Computed values

Compound & Case & Functional & Remark & r$_{min}$(Zn–N) measured from the solute [angstrom] & r$_{min}$(Zn–Rh) measured from the solute [angstrom] & Bader charge of the Zn solute [e] & V$_{Voronoi}$ of the Zn solute [Å³] \\
\hline
Zn at the coincidence interface of Rh(111) with N-terminated TiN(111) & most stable site, one solute atom per 1.00 nm², matched at 16:13 surface cells, rotated by 13.9°, TiN strained by -0.4% and -0.4% & DFT (r2SCAN) & an idealized interface, with no sites tried inside the TiN & 2.31 & 2.58 & 0.68 & 13.0 \\